Simulation summary

* Pd₆Ge₂S (#189): DFT (LDA) density of states within about 0.4 eV of the Fermi energy 0.366 states/eV per atom
* InGa₅As₃Sb₃ (#25), neutral antimony vacancy (VSb) (site 3 of 3), 24-atom supercell: BLYP (remark: doubtful) total magnetic moment per cell 0.324 μ_B, largest single-site spin moment (m_max) 0.029 μ_B
* CsRbZn2P2 (P-3m1), (11-20) surface, 10.2 Å film: DFT-HSE06 E_vac − E_VBM 3.71 eV
* B₂₄AuSi₇ (#8), close dopant pair: r²SCAN+D3(BJ) (remark: doubtful: the cell isn't fully relaxed) total magnetic moment per cell 0.964 μ_B, largest single-site spin moment (m_max) 0.087 μ_B, pair interaction energy (negative = attractive) -0.181 eV
* lanthanum platinum selenide (La₂PtSe) (#194), (112̄0) surface, t_film = 10.3 Å: vdW-DF2 (remark: doubtful: it includes the strain energy of another functional's geometry) E_surf 0.87 J/m²
* MnRh3Ga2 (P-3m1), neutral Ga vacancy, 36-atom cell, from the pure elements: DFT-r2SCAN (remark: doubtful: it includes the strain energy of another functional's geometry) formation energy E_f 3.23 eV
* CdAt₂ (#166), two-dimensional structure, 2L: r²SCAN+rVV10 E_vac − E_VBM 6.01 eV
* zirconium titanium carbide (Zr₂Ti₂C₃) (#12), (001) surface, t_film = 15.8 Å: r²SCAN+rVV10 density of states within about 0.2 eV of the Fermi energy 0.572 states/eV per atom
* potassium yttrium scandium telluride (K₂YScTe₄) (#10), neutral potassium vacancy (VK) (site 2 of 2), 32 atoms per supercell, pure elements as reference: MACE-MPA-0+D3(BJ) (machine-learned potential) formation energy E_f 2.27 eV
* Ba6ScAl3O12 (Amm2): DFT-PBEsol heat of formation -2.92 eV/atom
* Sn3Ge13 (Cm), Sb substituting for Sn (site 1 of 3), 1 in 6: AM05 (remark: doubtful: it includes the strain energy of another functional's geometry) substitutional energy 0.13 eV
* Mo₃VTeSSe₆ (#6): MACE-MPA-0 (machine-learned potential) (remark: doubtful: it includes the strain energy of another functional's geometry) heat of formation -0.63 eV/atom
* intermetallic Fe₂Ir (#12): BEEF-vdW density of states within about 0.2 eV of the Fermi energy 0.955 states/eV per atom, near-E_F spin polarization -8.42 %, largest single-site spin moment (m_max) 2.701 μ_B
* wurtzite CdO (P63mc), (11-20) surface, 9.1 Å film: HSEsol E_vac − E_VBM 6.88 eV
* Y₂GeCl₂, two-dimensional structure: DFT-r2SCAN E_vac − E_VBM 4.43 eV
* Rb₂CuAuI₂Br₄ (#69): DFT-r2SCAN (remark: doubtful: the cell and its end members may not have kept one structure) ΔE_mix vs. I4/mmm Rb₂CuAuI₆ and I4/mmm Rb₂CuAuBr₆ -3.098 meV per atom
* CdZn4O5 (I-4m2), Cu substituting for Zn (site 1 of 2), 1 in 20: r²SCAN+rVV10 substitutional energy 2.52 eV
* Ba₂MgAsSb, (100)-oriented slab, slab thickness of about 10 Å, indexed in the ordered cell, Ba atoms nearest the surface replaced with Ca: HSE12s calculated E_g 1.32 eV
* In₇As₂Sb₅ (#1), cadmium substituting for indium (CdIn) (site 1 of 7), on 1 of 14 sublattice sites: DFT-PBEsol (remark: doubtful: it includes the strain energy of another functional's geometry) substitutional energy 0.48 eV
* intermetallic Ti₂TaCo₃ (#123), hafnium substituting for titanium (HfTi), on 1 of 8 sublattice sites: HSEsol (remark: doubtful: the cells may be in different spin or electronic states, so their differences needn't come from the stated change) density of states within about 0.4 eV of the Fermi energy 0.382 states/eV per atom, near-E_F spin polarization 46.15 %, total magnetic moment per cell 15.2 μ_B, largest single-site spin moment (m_max) 1.701 μ_B
* intermetallic TaW₂Mo₂ (#166): DFT-r2SCAN heat of formation -0.07 eV/atom
* In4GaAl3N8 (Pm), neutral Al interstitial, 32-atom cell: DFT-r2SCAN calculated widest DOS gap near the Fermi level E_F 1.196 eV, calculated ε(lowest unoccupied) − ε(highest occupied) 0.000 eV
* niobium rhenium sulfide (NbReS₄) (#2), tantalum substituting for niobium (TaNb), on 1 of 6 sublattice sites: r²SCAN+D3(BJ) (remark: doubtful: the cells may differ in a second way, such as a distortion that only some of them made, so their differences needn't come from the stated change) a-axis lattice constant 6.386 Å, b-axis lattice constant 6.582 Å, lattice parameter c 6.586 Å, change in cell volume per atom 0.177 %
* TaCoCuAl (P4mm), (110) surface, 8.0 Å film: DFT-HSE06 calculated E_g 0.00 eV